When ordered NbAs0.25P0.75 [C2] (uniaxial strain ε = -3% along [010]) is calculated with PBE, the cell length a is 4.814 Å, the unit cell dimension b is 11.15 Å, the c lattice constant is 4.814 Å, the density is 6.934 g/cc, the mean nearest-neighbor separation is 2.536 Å and the min. Nb–1NN distance is 2.513 Å. We ran rSCAN on Ge2Si2TaTi [C2] and found that its mean density of states in a window of roughly ±0.2 eV centred on EF is 0.283 states/eV per atom. When O5TaV [Pmc21] is calculated with PBE, the formation energy per atom is -2.49 eV/atom. We ran PBE on BaBiHfNaO6 [F-43m] (uniaxial strain ε = -1.5% along [110]) (remark: doubtful) and found that its effective mass of electrons is 0.35 mₑ. We ran PBEsol on hafnium monosilicide (HfSi) [Cmcm] (remark: doubtful: it includes the strain energy of another functional's geometry) and found that its total-energy difference E − E_Cmmm is 0.69 meV/atom. When AgCd2Rh [Fm-3m] (fixed AuAgCd2 cell) is calculated with PET-OMat-S (machine-learned potential) (remark: without LO-TO splitting), the maximum zone-center phonon frequency (no LO-TO splitting) is 122 cm-1. When WC-type vanadium mononitride is calculated with MACE-MPA-0 (machine-learned potential), the formation energy per atom is -0.99 eV/atom. When VN (cubic, Fm-3m) is measured, the formation enthalpy is -217 kJ/mol. We ran PBEsol on Hf2WMo3N6 [P3m1] (-2.25% biaxial strain in the (0001) plane) and found that its mean density of states in a window of roughly ±0.4 eV centred on EF is 0.327 states/eV per atom, its E(ε) − E(0) is 22.86 meV/atom and its average in-plane stress (σxx + σyy)/2 (tensile > 0) is -16.20 GPa.